Q: What does PBEsol give for the (0001) surface of hcp copper (12.3 Å thick layer)?
A: The electronic DOS in a window of about ±0.2 eV centered on the Fermi energy is 0.343 states/eV per atom.